First-principles data

* aluminum antimonide (111)B/boron (10-11) interface: r2SCAN+rVV10 with HSE06 band edges VBO (AlSb relative to B) 0.0200 eV, CBO (AlSb relative to B) -0.479 eV
* Fm-3m LiF(100) on P-43m Cu3VSe4(100): r2SCAN+rVV10 minimum interfacial distance 1.93 Å
* Co3Ni (space group Pmma), (021) surface: r2SCAN workfunction 4.77 eV
* P42/mnm MoO2(101) on I-42d AgAlTe2(101): r2SCAN+rVV10 with HSE06 band edges (remark: this method failed a lab check: a barrier's change between two metals on one substrate) Φ_Bn 1.44 eV, Φ_Bp 0.519 eV
* cubic HfO2: r2SCAN with HSE06's edges Φ_Bn (Ru(0001) contact, r2SCAN with HSE06 band edges) 1.85 eV, p-type Schottky barrier height with Ru(0001) (r2SCAN with HSE06 band edges) 3.56 eV
* CaZn2As2 (10-11)/zinc oxide (10-10): r2SCAN+rVV10 work of separation (WoS) 1.13 J/m2, minimum interfacial distance 2.00 Å, interface dipole barrier -0.442 eV
* GaP0.5Sb0.5/AlP on GaAs0.625P0.375(110): HSE06 + spin-orbit coupling CBO (AlP relative to GaP0.5Sb0.5) -0.0817 eV, VBO (GaP0.5Sb0.5 relative to AlP) 1.49 eV, theoretical band gap of GaP0.5Sb0.5 0.725 eV, theoretical band gap of AlP 2.14 eV
* Fd-3m MgIn2S4(100) on P42/mmc PtS(101): r2SCAN+rVV10 with HSE06 band edges VBO (MgIn2S4 relative to PtS) -1.23 eV, CBO (MgIn2S4 relative to PtS) -0.0674 eV
* Li3Ga3Te2S4 (space group I-42d): r2SCAN r2SCAN high-frequency relative permittivity 5.44
* In0.125Ga0.875As0.125Sb0.875/indium arsenide heterojunction, pseudomorphic on GaSb(001): HSE06 + spin-orbit coupling CBO (InAs relative to In0.125Ga0.875As0.125Sb0.875) -0.684 eV, VBO (In0.125Ga0.875As0.125Sb0.875 relative to InAs) 0.543 eV, theoretical band gap of In0.125Ga0.875As0.125Sb0.875 0.404 eV, theoretical band gap of InAs 0.263 eV
* Hf3ZnN (hafnium zinc nitride) (space group Pm-3m, No. 221): r2SCAN magnetic moment per atom 0.00 μB/atom
* amorphous hafnium oxide–AuW interface: r2SCAN with HSE06 band edges (remark: a learned potential made the glass; doubtful) Φ_Bp 3.38 eV
* Lu2Hf4Ga3C3 (lutetium hafnium gallium carbide) (space group Cmcm, No. 63), (3 1 0) slab: r2SCAN workfunction 3.76 eV
* Te2SeO7 (space group Pmn21, No. 31): DD-RSH-CAM with spin-orbit coupling theoretical energy gap 5.80 eV
* Fm-3m Ir(111) on P63mc InN(0001)A: r2SCAN+rVV10 (remark: this method failed a lab check: work of separation) work of separation (WoS) 3.35 J/m2
* P-3m1 SrMg2N2(0001) on C2/m As2Te3(001): r2SCAN+rVV10 with HSE06 band edges VBO (SrMg2N2 relative to As2Te3) 0.0757 eV, CBO (SrMg2N2 relative to As2Te3) 2.36 eV
* Pnma Co2Si(101) on F-43m CuI(111)A, fit 2: r2SCAN+rVV10 minimum interfacial distance 2.35 Å, interface dipole barrier 0.608 eV
* gold (100)/lanthanum oxychloride (001): r2SCAN+rVV10 minimum interfacial distance 2.84 Å, interface dipole barrier 0.615 eV
* V2MoO8 (010)/tin disulfide (0001): r2SCAN+rVV10 work of separation (WoS) 0.123 J/m2, minimum interfacial distance 3.02 Å, interface dipole barrier 0.564 eV
* gallium arsenate (0001)/molybdenum diselenide (0001) interface: r2SCAN+rVV10 with HSE06 band edges VBO (GaAsO4 relative to MoSe2) -3.15 eV, CBO (GaAsO4 relative to MoSe2) 0.762 eV
* potassium chloride (100)/boron arsenide (110) interface: r2SCAN+rVV10 with HSE06 band edges VBO (KCl relative to BAs) -1.89 eV, CBO (KCl relative to BAs) 2.95 eV
* potassium chloride (100)/boron carbide (010): r2SCAN+rVV10 minimum interfacial distance 1.91 Å
* Ca2PbTiO6 (calcium lead titanium oxide) (space group Pmn21, No. 31): PBEsol magnetic moment per atom 0.00 μB/atom
* aluminum tantalate (010)/bismuth dioxide (001): r2SCAN+rVV10 work of separation (WoS) 1.43 J/m2, minimum interfacial distance 1.83 Å, interface dipole barrier 0.00938 eV